First-principles data

- monoclinic HfO2 (P21/c), Al on Hf's site next to Al on Hf's site, charge -1, spin 1/2, about C1 symmetry, nucleus: Hf with 7 O at 2.03 to 2.32 Å, 4.81 Å from the atom with the most spin: DD-PBE0 on HSE06 geometries (remark: this charge is never the stable one) local spin population from Voronoi analysis 0.000 electrons
- ordered Hf0.5Zr0.5O2 (Pc), (Sr_Hf–La_Zr) defect complex, polar orthorhombic phase, Hf and Zr in alternate (001) planes, charge 0, spin 1/2, about C1 symmetry, nucleus: Zr with 8 O at 2.03 to 2.59 Å, 2.2 Å from the atom with the most spin: hybrid DFT (HSE06) (remark: the defect's images may have set the spin's place; the isotropic part is numerically unsure by about 3 MHz; the isotropic part lacks core polarization) a_iso(⁹¹Zr) 12.7 MHz
- amorphous multicomponent oxide with In, Ga and Zn cations in a mole ratio of 3:2:1, O atom (bonded to 1 In and 2 Ga; to 2 In and 2 Ga without the defect; 1.96 Å from the defect) at an O vacancy (charge +2; the missing O was bonded to 1 In, 2 Ga and 1 Zn; nearest metals Zn at 2.4 Å, Ga at 2.5 Å, In at 2.8 Å, Ga at 2.9 Å and Ga at 3.5 Å): HSE06 on r2SCAN geometries (remark: such values missed their lab check; a learned potential made the glass) ¹⁷O NMR quadrupolar coupling parameter C_Q 4.78 MHz
- clean (100) surface of tungsten, one impact of a neutral 25 eV He atom, incident at 90° to the surface plane, undeflected path 1.81 Å from one W and 1.89 Å from a second, both in the topmost layer, target temperature 0 K, depth increasing inward from the highest host atom: r2SCAN molecular dynamics (remark: one trajectory, not a mean) depth of the projectile at t = 169.1 fs -3.48 Å